| formula | case | method | remark | result |
|---|---|---|---|---|
| dissociation of adsorbed HCHO into CH2* and O* on Rh(111) bearing 1.3 hexafluoroacetylacetonate per nm² | 1.57 nm² cell, hfac: hexafluoroacetylacetonate | harmonic transition-state theory on r²SCAN+rVV10//rev-vdW-DF2 | the same calculation in rev-vdW-DF2 missed its lab check on clean surfaces' barriers; any barrier to entering the layer is left out; the slab's lower magnetic state isn't used | log10 of the reaction probability per collision from the gas (300 °C, if the layer doesn't block it) -1.5 |
| Ir(CH2CHCH2)3* → Ir(CH2CHCH2)2(CH2CHCH)* + H* on Ir(211) already carrying 7.7 × 10¹⁴ NH/cm² | in-plane cell area 1.82 nm² | harmonic transition-state theory on RPBE//rev-vdW-DF2 | the layer rearranges into a higher form than its reference, and a lower one may exist; may be too fast, as any rise to the separated fragments isn't counted | log10 of the reaction probability per collision from the gas (300 °C, if the layer doesn't block it) -26.2 |
| SiH3N(CH3)2* → SiH2N(CH3)2* + H* on Co/Si-terminated CoSi(100) with 2.6 acac per nm² | 1.56 nm² cell, acac: acetylacetonate | harmonic transition-state theory on rev-vdW-DF2 | this method missed its lab check on clean surfaces' barriers; any barrier to entering the layer is left out; may be too fast, as any rise to the separated fragments isn't counted | log10 of the reaction probability per collision from the gas (300 °C, if the layer doesn't block it) -4.4 |
| reaction Ru(dmbd)(CO)3* → Ru(CO)3* + dmbd* on Ru(10-15) precovered with 1.2 dmbd per nm² | 1.69 nm² cell, dmbd: 2,3-dimethylbutadiene | harmonic transition-state theory on rev-vdW-DF2 | this method missed its lab check on clean surfaces' barriers; may be too fast, as any rise to the separated fragments isn't counted | log10 of the reaction probability per collision from the gas (300 °C, if the layer doesn't block it) 0.0 |
| elementary step *Si2H6 → 2 *SiH3 on Mo(110) in the presence of 1.7 preadsorbed (CH3)3CN species per nm² | in-plane cell area 1.75 nm² | harmonic transition-state theory on RPBE//rev-vdW-DF2 | the path may rise further; only an estimate, as no saddle converged; further bonds break past the saddle | log10 of the reaction probability per collision from the gas (300 °C, if the layer doesn't block it) -15.9 |
| Cl transfer to the surface (WO2Cl2* → WO2Cl* + Cl*) on the Si-terminated (112) slab of tetragonal WSi2 with a preadsorbed W layer of 18.5 atoms nm⁻² | in-plane cell area 1.24 nm² | harmonic transition-state theory on RPBE//rev-vdW-DF2 | the surface itself rearranges; the layer is metastable; may be too fast, as any rise to the separated fragments isn't counted | log10 of the reaction probability per collision from the gas (300 °C) 0.0 |